Simulation summary

| Compound | Space group | Case | Functional | Remark | Result |
|---|---|---|---|---|---|
| Pt at the Σ11 (113)[1-10] symmetric tilt grain boundary in fcc Cu | - | most stable site, one solute atom per 0.85 nm² | r²SCAN | - | smallest Pt-Cu spacing around the Pt solute 2.58 angstrom; net atomic charge of the Pt solute (Bader) -0.72 e; Voronoi cell volume of the Pt solute 12.7 Å^3 |
| CH2CH2C(O)CHCCCH* → CH2CH2CO* + CHCCCH* on Ir(100) | - | - | RPBE//rev-vdW-DF2 | close to its periodic image, so may depend on the cell's size; the barrier may be too low, as DFT didn't follow the whole path | energy barrier for the surface reaction from the adsorbed initial state 0.71 eV |
| interstitial H in amorphous In-Ga-Zn oxide (In:Ga:Zn = 4:1:1) | - | 174-atom sample no. 6 | HSE06 + transition-state theory with r2SCAN prefactors | a learned potential made the glass; the activation energy is too high, to judge by measurements | log10 of the defect diffusion coefficient in cm²/s for charge state +1 at 100 °C -21.5; log10 of the defect diffusion coefficient in cm²/s for charge state +1 at 200 °C -16.8; log10 of the defect diffusion coefficient in cm²/s for charge state +1 at 300 °C -13.8; log10 of the defect diffusion coefficient in cm²/s for charge state +1 at 400 °C -11.7 |
| o-hafnium oxide | Pca2_1 | nearest-neighbor Al_Hf–V_O pair, charge 0, spin 1/2, on the O site with 4 Hf at a mean 2.18 Å, about C1 symmetry, nucleus: O with 3 Hf at 2.04 to 2.15 Å, 5.09 Å from the atom with the most spin | PBEsol on HSE06 geometries | the electron may be partly the host's own | a_iso(¹⁷O) -9.66 MHz; A_dip(¹⁷O) (A∥ = A_iso + 2A_dip) -1.88 MHz; eQV_zz/h at the ¹⁷O nucleus 1.85 MHz; spin-up minus spin-down electron count in the atom's Voronoi cell 0.014 electrons |